First-principles data

crystal	space group	method	remark	ΔH_mix relative to VAl3 (I4/mmm) and VFe3 (I4/mmm) [meV per atom]
V2AlFe5	C222	GGA-PBEsol	doubtful: the cell and its end members may not have kept one structure	-59.20